Calculated properties

PBEsol on HSE06 geometries gives the $\mathrm{Ti_{Si}}$–$\mathrm{F_{i}}$ complex in 4H-carborundum (4H polytype, charge 0, spin 1/2, on the quasi-cubic site of Si, about Cs symmetry, nucleus: C with 4 Si at 1.86 to 1.89 Å, 3.86 Å from the atom with the most spin, mean of 2 alike) (remark: this charge is never the stable one) an isotropic ¹³C hyperfine coupling constant of 27.6 MHz, an axial component b of the carbon-13 hyperfine tensor (A∥ = a + 2b) of 0.80 MHz and a spin-up minus spin-down electron count in the atom's Voronoi cell of 0.011 electrons.

HSE06 gives the $\mathrm{N_{C}}$–$\mathrm{Sn_{C}}$ complex in diamond (carbon) (charge 0, spin 1/2, about Cs symmetry, nucleus: C with 4 C at 1.53 to 1.55 Å, 2.35 Å from the atom with the most spin) an isotropic ¹³C hyperfine coupling constant of 14.6 MHz, an axial component b of the carbon-13 hyperfine tensor (A∥ = a + 2b) of 1.49 MHz, a spin-up minus spin-down electron count in the atom's Voronoi cell of 0.013 electrons, a s-orbital spin population in the atom's PAW sphere of 0.002 electrons and a p-projected spin magnetization within the atom's PAW sphere of 0.005 electrons.